At the SevenNet-l3i5 (machine-learned potential) level, a neutral Ba vacancy in monoclinic Ba1 S2 (C2/c) (24-atom cell, Ba-rich) shows a formation energy E_f of 4.80 eV. According to PBE+D3(BJ), trigonal Pt3 S1 Se2 Te3 (P3m1) has a volume per atom of 21.4 Å^3/atom. According to LDA, monoclinic ordered SrHf0.5Zr0.5S2O (C2/m) has a volume per atom of 19.2 Å^3/atom. According to r²SCAN, a La-for-Sr substitution in tetragonal Ir2 Sr1 (I4_1/amd) (under -1% of biaxial strain in the (001) plane, 12.5% La) has a DOS within ~0.4 eV of E_F of 0.828 states/eV per atom. At the r²SCAN level, WMoGeSi3 (P4mm) shows a DOS within ~0.4 eV of E_F of 0.116 states/eV per atom. At the PBEsol level, Fe2CoPt (Cmcm) shows a DOS within ~0.2 eV of E_F of 0.822 states/eV per atom, a near-E_F spin polarization of -52.81 % and a maximum local spin moment of 2.672 Bohr magnetons. According to non-SCC DFTB+LJ (tight binding), a 2D sheet of rhombohedral BN (1 layer) has a hole eff. mass (directional harmonic avg.) of 0.653 m0. At the HSE06 level, a 2D sheet of ordered CrCl1.5Br1.5 shows a maximum local spin moment of 3.014 Bohr magnetons. According to PBE, IrCo3Si4 (R3) has a length of lattice vector a of 6.414 Å and a cell parameter along the c axis of 7.876 Å. At the PBEsol level, trigonal N3 Nb1 Zr2(10-10) (P-3m1) (8.3 Å film) shows a DOS within ~0.2 eV of E_F of 0.559 states/eV per atom. At the r²SCAN level, a Cd-for-Cu substitution in hexagonal Ca1 Cu1 P1 (P6_3/mmc) (12.5% Cd) shows a length of lattice vector a of 4.040 Å, a cell parameter along the c axis of 8.043 Å, a mean dopant-site bond length (CN = 3) of 2.473 Å and an atomic volume change ΔΩ/Ω_0 of 3.102 %. At the HSEsol level, trigonal ordered Mg0.5Cd0.5Se(11-20) (P3m1) (8.6 Å film) shows a theoretical min. direct gap of 2.898 eV.